{"formula": "Cl6 Na2 Np1", "sg": "P42/mnm, #136", "xc": "r²SCAN+rVV10", "magnetisation [T]": 0.14}
{"formula": "Ga3 Ge1 Mn4 Ni8", "sg": "R-3m, #166", "xc": "DFT (r2SCAN)", "magnetisation [T]": 1.12, "spin polarisation at Fermi level [%]": -43}